First-principles data

a-InGaZnO4, O atom (neighbours Zn at 1.87 Å (which has 4 O), Zn at 1.90 Å (3 O), In at 2.04 Å (6 O); 3.32 Å from the defect) at an O vacancy (charge +1; the missing O was bonded to 2 In and 2 Zn; nearest metals Zn at 1.9 Å, In at 2.1 Å, In at 2.4 Å, Ga at 3.0 Å and Zn at 3.4 Å)
functional: LAK on r2SCAN geometries
remark: not checked against measurements; a learned potential made the glass; it may ionize in a larger cell; this form is never the stable one in HSE06
isotropic ¹⁷O hyperfine coupling: -53.2 MHz
principal ¹⁷O hyperfine value (smallest in size): -45.3 MHz
principal ¹⁷O hyperfine value (middle in size): -45.5 MHz
principal ¹⁷O hyperfine value (largest in size): -68.7 MHz